With r2SCAN+rVV10, we obtain for a Pca2_1 HfO2 (111) slab in vacuum (6 cation layers) (polar axis c, with 1 × (OH⁻ added on the positive face and H⁺ added on the negative face), doped with 2 Gd for Hf and 1 O vacancy per 45 Å² cell, dopants in the middle layers) (remark: not checked against measurements; the doped film is only metastable) an avg. effective CN of Gd of 7.8, an average Gd bond length of 2.365 Å, a mean QTAIM charge of Gd of 2.13 e, a shortest Gd–Gd distance of 3.54 Å, a minimum distance between Gd and the oxygen vacancy of 3.41 Å and an average bond vector change in regions remote from the dopants of 0.12 Å.